Calculated properties

DFT-PBE predicts that antimony-site germanium in K3Au3Sb2 (space group R-3m, No. 166) (substituted fraction x = 1/8) has a unit cell dimension a of 6.396 angstrom, a lattice parameter c of 21.63 angstrom, a doped-site bond distance d_avg, averaged over the 3 nearest neighbours of 2.490 angstrom and a volume change per atom of -0.266 %.
DFT-PBEsol predicts that tantalum-site bismuth (3-fold site) in TaTiN2 (space group P-6, No. 174) (16.7% Bi doping) has a unit cell dimension a of 5.196 angstrom, a lattice parameter c of 5.642 angstrom, a doped-site bond distance d_avg, averaged over the 3 nearest neighbours of 2.426 angstrom and a volume change per atom of 2.747 %.